Computed values

We ran rev-vdW-DF2//r2SCAN+rVV10 on the reaction HfCp(NMe2)3 → C11H22HfN3* + H* (by C-H scission; HfCp(NMe2)3 = (cyclopentadienyl)tris(dimethylamido)hafnium) at a full inhibitor layer of aniline (bound by aniline → C6H6N* + ½ H2; 5.4 per nm²) on clean Cu(111) (simulation cell cross-section 1.48 nm²) (remark: not checked against measurements; a surface atom is drawn up, over an unknown barrier; from a constrained structure, not a true saddle) and found that its apparent barrier (transition state vs. separated reactants) is 2.58 eV, its activation barrier relative to the adsorbed state is 3.11 eV and its E_TS(inhibited) − E_TS(uninhibited), each at its best site is 2.92 eV.